Simulation summary

Within r2SCAN, the (001) surface of La3Mn4Sn4 (Immm) (ending in half a plane of LaSn2 over La) is found to have an isotropic surface stress f (tensile positive) of 0.9 N/m.
The (101) surface of FePd3 (I4/mmm) (ending in half a plane of Fe over Pd) was studied in r2SCAN, where its isotropic surface stress f (tensile positive) equals 1.0 N/m.
Within r2SCAN, the (112) facet of ytterbium nickel borocarbide (YbNi$_{2}$B$_{2}$C) (I4/mmm, tetragonal) (B termination above YbNi$_{2}$C) is found to have an isotropic surface stress f (tensile positive) of 1.4 N/m.
The (100) facet of Mo$_{2}$As$_{3}$ (C2/m, monoclinic) (As termination above As and As) was studied in r2SCAN, where its isotropic surface stress f (tensile positive) equals 2.3 N/m.